Simulation summary

When W₂Mo₂Se₃Te₅ (Cm) is calculated with r2SCAN+rVV10, the ΔE_f is -0.4 eV per atom. We ran PBEsol on CrCo₅ (Amm2) (remark: doubtful) and found that its density of states within about 0.2 eV of the Fermi energy is 1.138 states/eV per atom, its spin polarization near the Fermi level is -13.43 %, its largest on-site spin moment is 1.345 μ_B and its total-energy difference E − E_Cmmm is -10.25 meV per atom.